Calculated properties

cubic Ta-Ru-Co-Al compound TaRuCoAl [F-43m] / RPA@PBEsol (remark: doubtful: it includes the strain energy of another functional's geometry) / formation energy: -0.50 eV per atom
hexagonal Mo-Al compound MoAl<sub>5</sub> [P6<sub>3</sub>22] / DFT (r2SCAN) / formation energy: -0.27 eV per atom
Ca2Mn2SbAsH2 [P4mm], 1 + 1 superlattice / DFT (LDA) (remark: not the ground state; doubtful: it includes the strain energy of another functional's geometry) / formation energy: -0.59 eV per atom
rhombohedral Sc-Au-Zn-Al compound Sc<sub>4</sub>Au<sub>2</sub>ZnAl [R-3m] / MACE-MPA-0 (machine-learned potential) / formation energy: -0.59 eV per atom
monoclinic barium calcium indium antimonide (Ba<sub>2</sub>CaIn<sub>2</sub>Sb<sub>4</sub>) [C2/m] / TPSS (remark: doubtful: it includes the strain energy of another functional's geometry) / formation energy: -0.77 eV per atom
HfZrCSe [P-6m2] / DFT (r2SCAN) / formation energy: -1.38 eV per atom
rhombohedral tantalum niobium carbide (Ta<sub>2</sub>Nb<sub>2</sub>C<sub>3</sub>) [R3m], (4+4) SL / r²SCAN+SOC (remark: doubtful: it includes the strain energy of another functional's geometry) / formation energy: -0.73 eV per atom
BaSrAu2Si2 [P-6m2], 4 + 4 superlattice / DFT-PBEsol / formation energy: -0.64 eV per atom
Co8FeAg [P2/m], 1 + 1 superlattice / DFT (r2SCAN) / formation energy: 0.13 eV per atom
orthorhombic Ca-Pt-Cd compound Ca<sub>2</sub>Pt<sub>2</sub>Cd [Immm] / PET-OMAD-S (machine-learned potential) / formation energy: -0.78 eV per atom
tetragonal iron zinc silicide (Fe<sub>2</sub>ZnSi) [P4/mmm] / RPA@PBEsol (remark: doubtful: it includes the strain energy of another functional's geometry) / formation energy: -0.08 eV per atom
C15 NbCo<sub>2</sub> / DFT (r2SCAN) / formation energy: 0.00 eV per atom; vs expt.: formation enthalpy = -0.198 eV/atom (298 K)
trigonal tin zinc cadmium telluride (Sn<sub>2</sub>ZnCdTe<sub>4</sub>) [P3m1], (2+2) SL / DFT (LDA) / formation energy: -0.16 eV per atom
CaIrPtSi2 [P4/nmm] / DFT-PBEsol / formation energy: -0.99 eV per atom
trigonal barium copper silver antimonide (Ba<sub>2</sub>CuAgSb<sub>2</sub>) [P-3m1], (2+2) SL / DFT (r2SCAN) / formation energy: -0.87 eV per atom
Sc3GeS2 [Immm] / SevenNet-0 (machine-learned potential) / formation energy: -1.57 eV per atom
tetragonal lanthanum cobalt copper silicide (LaCoCuSi<sub>2</sub>) [P4/nmm] / PET-OMat-S (machine-learned potential) / formation energy: -0.62 eV per atom
orthorhombic InBAl<sub>4</sub>P<sub>2</sub>Sb<sub>4</sub> [Pmm2], (2+2) SL / DFT (r2SCAN) / formation energy: -0.13 eV per atom
orthorhombic Ni-Hg-Al-Ga compound Ni<sub>3</sub>HgAlGa [Pmmm], (1+1) SL / DFT (r2SCAN) / formation energy: -0.30 eV per atom
rhombohedral Hf<sub>4</sub>Ga<sub>2</sub>BC [R3m], (1+1) SL / DFT (r2SCAN) / formation energy: -0.64 eV per atom
Hf2CTe [R3m] / DFT-PBEsol / formation energy: -0.91 eV per atom
monoclinic SiSSe [C2/m] / r²SCAN+D3(BJ) / formation energy: -0.65 eV per atom
rhombohedral copper carbide (Cu<sub>3</sub>C) [R-3c] / TM (remark: doubtful: it includes the strain energy of another functional's geometry) / formation energy: 0.64 eV per atom
rhombohedral Ba-Ni compound BaNi<sub>3</sub> [R-3m] / DFT (r2SCAN) (remark: doubtful: it includes the strain energy of another functional's geometry) / formation energy: 0.02 eV per atom
hexagonal yttrium silver silicide (YAgSi) [P6<sub>3</sub>/mmc] / DFT-PBEsol / formation energy: -0.62 eV per atom
tetragonal Cr-Co-Ru compound CrCo<sub>2</sub>Ru [I-4m2] / DFT (LDA) (remark: doubtful: it includes the strain energy of another functional's geometry) / formation energy: 0.04 eV per atom
cubic perovskite PbSnO<sub>3</sub> / DFT (LDA) (remark: doubtful: it includes the strain energy of another functional's geometry) / formation energy: -1.63 eV per atom
Li4SiGeTe6 [Pmm2], 1 + 1 superlattice / PET-OMAD-S+D3(BJ) (machine-learned potential) / formation energy: -0.43 eV per atom
tetragonal Sr<sub>2</sub>MgZnP<sub>2</sub>F<sub>2</sub> [P-4m2], (1+1) SL / PET-MAD-S 1.6+D3(BJ) (machine-learned potential) / formation energy: -2.27 eV per atom
HfBi2 [P4/nmm] / hybrid DFT (HSE06) / formation energy: -0.12 eV per atom
trigonal ordered Sr<sub>0.5</sub>Ca<sub>0.5</sub>O [P-3m1], (3+3) SL / DFT (r2SCAN) / formation energy: -3.10 eV per atom
tetragonal Fe-Co-Ga compound Fe<sub>2</sub>CoGa<sub>4</sub> [I4/mmm] / DFT (r2SCAN) / formation energy: 0.00 eV per atom